{"compound": "cesium tin chloride", "space_group": "Pnma", "system": "(121) surface", "method": "r2SCAN+rVV10", "surface energy γ [J m⁻²]": 0.17}
{"compound": "NiAl3V4O16", "space_group": "P-1", "system": "element: O", "method": "r2SCAN+U", "energy to create one oxygen vacancy on a crystal facet [eV]": -0.13}